P substituting for Ir at the coincidence interface of IrAl(110) with O-terminated α-quartz SiO2(0001), one solute atom per 1.27 nm², matched at 10:6 surface cells, rotated by 0°, SiO2 strained by 1.4% and -0.6% | RPBE (remark: not checked against measurements; an idealized interface, with no sites tried inside the SiO2; the partner has distorted) | ΔE_seg for the lowest-energy segregation site, bulk IrAl substitutional reference (negative = attractive) -4.68 eV
Ag→Ir substitution (Ag in place of Ir) at the Σ3 (112)[1-10] symmetric tilt GB in CsCl-structure IrAl, solute swapped for an Ir atom 1.4 Å from the plane of the boundary, one per 0.88 nm² of boundary area | r2SCAN meta-GGA (remark: not checked against measurements) | segregation energy relative to a substitutional site in bulk IrAl (negative = favorable segregation) -0.76 eV